First-principles data

| crystal | system | functional | remark | result |
|---|---|---|---|---|
| amorphous InGaZnO_x (In/Ga/Zn molar ratio 2/1/2) | In atom (bonded to 6 O at 2.05 to 2.31 Å), pristine structure from quench run 1 | HSE06 on r²SCAN geometries | such values missed their lab check, which had only other elements; a learned potential made the glass | ¹¹⁵In C_Q 186 MHz |
| gaseous FeBr(CO) | name: bromo(carbonyl)iron | B2GP-PLYP-D3(BJ)//ωB97X-D3(BJ) | not checked against measurements | first vertical ionization energy 8.99 eV; ionization energy (adiabatic) 8.37 eV; vertical EA 0.71 eV; adiabatic electron affinity 1.02 eV; vertical photodetachment energy of the anion 1.18 eV |